Computed values

| Crystal | System | Functional | Remark | Result |
|---|---|---|---|---|
| B diffusion along the coincidence interface of Rh(111) with TiN(001) | domain-matched at 16:11 surface unit cells, 4.3° twist, TiN carrying strains of 2.4% and -0.8% | DFT-PBEsol | the same calculation in r2SCAN missed its lab check; an idealized interface | Q along [-101] (formation + migration) 2.11 eV; Q along [1-21] (formation + migration) 2.11 eV; activation energy in the easiest direction minus the bulk value -0.20 eV; lowest grain-boundary diffusion activation energy relative to bulk, including the segregation energy -1.43 eV |
| Sb migration in bulk fcc Rh | - | DFT-PBEsol | the same calculation in r2SCAN missed its lab check | Arrhenius activation energy for diffusion, including any point-defect formation term 3.70 eV |
| Th diffusion along the Σ9 (221)[1-10] STGB in fcc Ir | - | DFT-r2SCAN | this method missed its lab check | Q along [1-10] (formation + migration) 3.29 eV; Q along [11-4] (formation + migration) 4.53 eV; activation energy in the easiest direction minus the bulk value 0.29 eV; lowest grain-boundary diffusion activation energy relative to bulk, including the segregation energy -3.18 eV |
| Bi diffusion along the Σ11 (113)[1-10] symmetric tilt grain boundary in fcc Cu | - | DFT-PBEsol | the same calculation in r2SCAN missed its lab check | Q along [1-10] (formation + migration) 1.35 eV; Q along [33-2] (formation + migration) 1.54 eV; activation energy in the easiest direction minus the bulk value -0.21 eV; lowest grain-boundary diffusion activation energy relative to bulk, including the segregation energy -0.81 eV |
| O diffusion along the Σ11 (113)[1-10] symmetric tilt grain boundary in bcc Mo | - | DFT-PBEsol | the same calculation in r2SCAN missed its lab check | Q along [1-10] (formation + migration) 0.65 eV; Q along [33-2] (formation + migration) 2.80 eV |
| Co diffusion along the (21-31) twin boundary in hcp Ru | - | RPBE | the same calculation in r2SCAN missed its lab check | Q along [-12-1-3] (formation + migration) 2.18 eV; activation energy including any defect formation (in the plane, perpendicular to [-12-1-3]) 2.71 eV; activation energy in the easiest direction minus the bulk value -2.40 eV; lowest grain-boundary diffusion activation energy relative to bulk, including the segregation energy -2.83 eV |
| Cu migration in bulk fcc Au | - | DFT-PBEsol | the same calculation in r2SCAN missed its lab check | Arrhenius activation energy for diffusion, including any point-defect formation term 1.25 eV |
| Si diffusion along the Σ13 (510)[001] symmetric tilt grain boundary in bcc W | - | DFT-PBEsol | the same calculation in r2SCAN missed its lab check; may depend on the cell's width | Q along [1-50] (formation + migration) 5.19 eV; activation energy in the easiest direction minus the bulk value -1.49 eV; lowest grain-boundary diffusion activation energy relative to bulk, including the segregation energy -3.28 eV |
| Cl diffusion along the coincidence interface of Rh(111) with N-terminated WC-type TaN(0001) | domain-matched at 16:13 surface unit cells, 13.9° twist, TaN carrying strains of 1.5% and 1.5% | DFT-r2SCAN | this method missed its lab check; an idealized interface | Q along [-101] (formation + migration) 2.00 eV; Q along [1-21] (formation + migration) 2.00 eV; activation energy in the easiest direction minus the bulk value -0.73 eV; lowest grain-boundary diffusion activation energy relative to bulk, including the segregation energy -2.46 eV |
| diffusion of P along the Rh(111)–α-quartz SiO₂(0001) coincidence boundary, SiO₂ being O-terminated | domain-matched at 13:4 surface unit cells, 13.9° twist, SiO₂ carrying strains of -1.5% and -1.5% | DFT-PBEsol | the same calculation in r2SCAN missed its lab check; an idealized interface; metastable, as the host can rebuild around the defect | Q along [-101] (formation + migration) 1.83 eV; Q along [1-21] (formation + migration) 1.83 eV; activation energy in the easiest direction minus the bulk value -0.70 eV; lowest grain-boundary diffusion activation energy relative to bulk, including the segregation energy -2.11 eV |
| tantalum interfacial diffusion at the coincidence-lattice interface of Ru(0001) against Ti-terminated TiN(111) | domain-matched at 16:13 surface unit cells, 13.9° twist, TiN carrying strains of 0.3% and 0.3% | DFT-r2SCAN | this method missed its lab check; an idealized interface | Q along [2-1-10] (formation + migration) 4.22 eV; Q along [01-10] (formation + migration) 4.22 eV; activation energy in the easiest direction minus the bulk value -0.88 eV; lowest grain-boundary diffusion activation energy relative to bulk, including the segregation energy -1.06 eV |
| in-plane P diffusion along the coincidence interface between Cu(111) and Si-terminated 3C-SiC(111) | domain-matched at 13:9 surface unit cells, 13.9° twist, SiC carrying strains of -1.4% and -1.4% | DFT-PBEsol | the same calculation in r2SCAN missed its lab check; an idealized interface | Q along [-101] (formation + migration) 2.28 eV; Q along [1-21] (formation + migration) 2.28 eV |
| H diffusion along the coincidence interface of W(001) with TiN(001) | domain-matched at 8:9 surface unit cells, 45° twist, TiN carrying strains of -0.2% and -0.2% | DFT-r2SCAN | this method missed its lab check; an idealized interface | Q along [010] (formation + migration) 0.52 eV; Q along [-100] (formation + migration) 0.52 eV; activation energy in the easiest direction minus the bulk value 0.30 eV; lowest grain-boundary diffusion activation energy relative to bulk, including the segregation energy -0.92 eV |
| migration of zinc in the plane of the coincidence interface between Cu(111) and the N-terminated (111) face of TiN | domain-matched at 4:3 surface unit cells, 30° twist, TiN carrying strains of -2.4% and -2.4% | RPBE | the same calculation in r2SCAN missed its lab check; an idealized interface | Q along [-101] (formation + migration) 0.42 eV; Q along [1-21] (formation + migration) 0.42 eV; activation energy in the easiest direction minus the bulk value -1.22 eV; lowest grain-boundary diffusion activation energy relative to bulk, including the segregation energy -1.24 eV |
| C diffusion along the Σ9 (221)[1-10] STGB in fcc Ag | - | DFT-PBEsol | the same calculation in r2SCAN missed its lab check | Q along [1-10] (formation + migration) 0.26 eV; Q along [11-4] (formation + migration) 0.89 eV; activation energy in the easiest direction minus the bulk value -0.68 eV; lowest grain-boundary diffusion activation energy relative to bulk, including the segregation energy -1.09 eV |
| interphase-boundary diffusion of Ru along the coincidence-matched Cu(111)/Ti(0001) interface | heterointerface cell of 4:3 surface cells at 30°, Ti lattice strained to fit by -0.6% and -0.6% | DFT-r2SCAN | this method missed its lab check; an idealized interface; metastable, as the host can rebuild around the defect | Q along [-101] (formation + migration) 1.59 eV; Q along [1-21] (formation + migration) 1.59 eV |